1. amorphous indium-zinc oxide (2:1 In:Zn), O atom (neighbours In at 2.02 Å (which has 4 O), In at 2.08 Å (5 O), In at 2.32 Å (6 O), In at 2.44 Å (6 O); 2.48 Å from the defect) at an O vacancy (charge +2; the missing O was bonded to 3 In; nearest metals In at 2.3 Å, In at 2.3 Å, In at 2.4 Å, Zn at 3.1 Å and In at 3.6 Å): HSE06 on r2SCAN geometries (remark: such values missed their lab check; a learned potential made the glass) quadrupole coupling C_Q of ¹⁷O -2.74 MHz, field-gradient asymmetry η 0.76